* Mg6Al3BS12 in Pm: GGA-PBE mean separation ⟨d⟩ between boron and its 3 closest neighbors 1.844 angstrom, mean separation ⟨d⟩ between aluminum and its 3 closest neighbors 2.239 angstrom